{"compound": "Sc diffusion along the coincidence interface of Rh(111) with Ti-terminated TiN(111)", "system": "matched at 16:13 surface cells, rotated by 13.9°, TiN strained by -0.4% and -0.4%", "method": "r2SCAN", "remark": "this method missed its lab check; an idealized interface; metastable, as the host can rebuild around the defect", "energy barrier for migration along [-101] of the pair formed by Sc on a Rh site and a Rh vacancy [eV]": 1.84, "energy barrier for migration along [1-21] of the pair formed by Sc on a Rh site and a Rh vacancy [eV]": 1.84}